Simulation summary

| formula | symmetry | case | theory | result |
|---|---|---|---|---|
| Sr2ZrTaO6 | C2/m | (001) surface, ending in half a plane of Zr over O | r2SCAN meta-GGA | vertical relaxation of surface zirconium (negative towards the centre of the slab) -0.57 Å |
| D03 trimanganese silicide | - | (110) surface plane, outermost layer Mn3Si, subsurface Mn3Si | r2SCAN meta-GGA | vertical relaxation of surface manganese (negative towards the centre of the slab) 0.11 Å; vertical relaxation of surface silicon (negative towards the centre of the slab) 0.04 Å |